Calculated properties

substrate-free Hf₀.₅Zr₀.₅O₂ film 6 cation layers thick, cut parallel to the (001) plane of the antipolar Pbca crystal, uncapped, strained +1.5% along both in-plane axes, Hf and Zr each occupying every other cation plane, face indexed on a 10.0 × 5.2 × 5.1 Å lattice by r2SCAN+rVV10 (remark: not checked against measurements; it may have no barrier to the lower form; only metastable) -> in-plane cation–anion polar displacement magnitude δ_∥ at the film center 0.043 Å, magnitude of the out-of-plane cation off-centering relative to the anions at the slab center 0.000 Å